Simulation summary

| Compound | Space group | Case | Method | Calculated direct band gap [eV] |
|---|---|---|---|---|
| Li₂CaAg₂As₂ (lithium calcium silver arsenide) | R3̄m | (101̄1)-oriented surface, 11.2-Å-thick slab | HISS | 0.872 |
| LaYO₄ (lanthanum yttrium oxide) | Cm | (010)-oriented surface, 7.9-Å-thick slab | HSE06 | 3.962 |
| Rb₂AgBiCl₆ (rubidium silver bismuth chloride) | I4/m | (100)-oriented surface, 11.0-Å-thick slab | HSE06 | 3.282 |
| PbZnTe₂ (lead zinc telluride) | P3m1 | - | evGW0@r2SCAN | 0.981 |